| crystal | symmetry | case | theory | remark | result |
|---|---|---|---|---|---|
| ordered In0.5Al0.5As0.75Sb0.25 | R3m | uniaxial [1-100] strain of +1% | PET-OMat-S (machine-learned potential) | - | V/N 28 Å^3/atom |
| SrAuCuSi2 | I-4m2 | - | PET-OMAD-S (machine-learned potential) | - | V/N 18 Å^3/atom |
| BeZn3At8 | C2 | - | optB86b-vdW | doubtful: it includes the strain energy of another functional's geometry | energy of mixing ΔE_mix (reference states: BeAt2 and ZnAt2, both in space group Ibam) 4.037 meV/atom |
| Ba2Sr3Pt | C2/m | - | DFT-PBEsol | doubtful: it relaxed to a cell whose proportions differ from the given one's by over 8% | calculated energy band gap 0.0 eV |
| hexagonal SrAl2O4 | P6322 | fixed BaAl2O4 cell | DFT-HSE06 | - | mean nearest-neighbour distance 1.913 Å; average of the 9 shortest interatomic distances from the Sr site 2.914 Å |
| Hf2CN | Pmma | - | HSEsol | - | calculated energy band gap 0.0 eV |
| LaPt3Cu2 | P6/mmm | - | DFT-PBEsol | - | lowest optical-branch frequency at the BZ center (negative for an imaginary mode) 33.62 cm⁻¹; phonon-limited resistivity along the c axis at room temperature 14.51 μΩ-cm |
| Mn3Pt2 | P4/mmm | uniaxial [100] strain of -1% | WC | not the ground state; doubtful | N(E) within ~0.2 eV of EF 0.745 states/eV per atom; DOS spin polarization near EF 11.41 %; largest on-site spin moment 3.805 μB |
| CrMo2Pd6Zn3 | Cmmm | - | vdW-DF | not the ground state; doubtful: it includes the strain energy of another functional's geometry | formation energy -0.2 eV per atom |
| CaCdAsH | P63mc | uniaxial [11-20] strain of +1% | GAM | doubtful | mean high-frequency relative permittivity 9.296; direction-averaged n(0) 3.049 |
| Te2Se | Pnnm | - | r2SCAN+D3(BJ) | - | total energy with respect to the R3m structure 57.33 meV/atom |
| Be2Zn3SSe4 | R3m | - | DFT-r2SCAN | - | calculated density 4.693 g/cc; mean nearest-neighbour distance 2.300 Å; a-axis length 3.826 Å; lattice constant c 47.07 Å; average of the 4 shortest interatomic distances from the Be site 2.293 Å |
| MgCd3Te3S | Cm | - | HSEsol | - | bulk modulus K 47 GPa |
| InSb2O4Br | P4/mmm | - | MACE-MPA-0 (machine-learned potential) | - | V/N 16 Å^3/atom |
| Na2RaSiS4 | I-42m | - | DFT-PBEsol | - | bulk modulus K 36 GPa |
| CaSn2N2 | R-3m | - | rev-vdW-DF2 | - | c13 18.18 GPa; c33 32.99 GPa; c44 11.24 GPa; ν_VRH 0.250 |